orthorhombic Co2Fe (space group Fmmm, #69) by r²SCAN → bulk modulus 200 GPa
trigonal In13Cd2Ag3Ni6 (space group P3m1, #156) by r²SCAN → density 8.41 g/cm³, energy above competing phases 41 meV/atom, cohesive energy 3.03 eV/atom, states at Fermi level 0.33 per eV per atom